Task: estimate the PBEsol result for C at the Σ11 (113)[1-10] symmetric tilt grain boundary in fcc Ir (1.17 at/nm² of solute) (remark: the same calculation in r2SCAN missed its lab check).
Answer: segregation energy from its most stable site in bulk Ir (negative if bound) (most stable site) -0.56 eV